Q: What does LAK with a full core hole on r²SCAN geometries give for an O atom (of a hydroxyl; neighbours In at 2.18 Å (which has 5 O), In at 2.20 Å (6 O); H at 0.970 Å; 0.97 Å from the defect) at interstitial H (charge +1; as a hydroxyl; nearest metals In at 2.6 Å, In at 2.6 Å, Ga at 2.8 Å, Zn at 3.4 Å and In at 3.5 Å) in a-InGaZnO4 (low density, 4.75 g/cc) (broadened by 1 eV, energy scale aligned to the experimental peak of ZnO) (remark: such values missed their lab check; a learned potential made the glass)?
A: The photon energy at which the O K-edge absorption cross section first reaches 0.25 Mb is 532.99 eV, the spectral centroid Ec of the oxygen K-edge absorption in the range 528 to 548 eV is 538.91 eV, the oxygen K-edge absorption peak energy (1st of 2 peaks) is 535.0 eV and the O K-edge XAS peak position (peak 2 of 2) is 539.7 eV.